DFT results

With B3LYP-D4/C-PCM with no outer waters, we obtain for [Ca(HO2)(H2O)6]⁺ in aqueous solution (distorted dodecahedral, singlet, ligand bound by 1 O and 1 OH, protonated at coordinated O; ligand, in any protonation state: peroxide) a bond length from Ca to the ligand's O of 2.292 Å, a bond length from Ca to the ligand's OH of 2.463 Å, a shortest bond length from Ca to water of 2.439 Å and a longest bond length from Ca to water of 2.494 Å.